Simulation summary

compound & space group & case & method & remark & result \\
\hline
NbCaGe & I4/mmm, no. 139 & - & PBEsol+DMFT & - & largest long-lived d-shell local moment in the paramagnetic state 0.157 Bohr magnetons; largest instantaneous d-electron local moment 1.746 Bohr magnetons; quasiparticle mass renormalization 1.090 \\
BiSbSeTe2 & R-3m, no. 166 & atomically thin sheet, 3 layers & rev-vdW-DF2 & - & average electron effective mass 0.08 mₑ \\
AuPd2RhMg4 (11-20) surface & R-3m, no. 166 & 11.1 Å film & MS-B86bl & - & workfunction 4.1 eV \\
Sr2SiGeF2 & Cm, no. 8 & - & HSEsol & doubtful: it includes the strain energy of another functional's geometry & ΔE_mix vs. R-3m SrGeF and R-3m SrSiF 3.666 meV/atom \\